Computed values

| Crystal | Space group | Theory | Volume per atom [A^3/atom] |
|---|---|---|---|
| RuNiCaSi2 | I-4m2 | MACE-MPA-0 (machine-learned potential) | 16.3 |